First-principles data

tungstenite (WS₂) (P6₃/mmc), vacancy-Ta pair (V_S–Ta_W), 2H polytype, at the measured lattice, charge -1, atom: W with 5 S at 2.38 to 2.40 Å and 1 Ta at 3.04 Å, 2.4 Å from the defect | PBEsol ΔSCF on r2SCAN geometries (remark: such values missed their lab check, which had only other elements) | ΔE_B(W 4f) relative to the perfect crystal -0.66 eV
2H-WSe₂, H-Ta pair (Hᵢ–Ta_W), 2H polytype, at the measured lattice, charge 0, atom: W with 1 H at 1.89 Å and 6 Se at 2.52 to 2.56 Å, 1.9 Å from the defect | PBEsol ΔSCF on r2SCAN geometries (remark: such values missed their lab check, which had only other elements) | ΔE_B(W 4f) relative to the perfect crystal 0.29 eV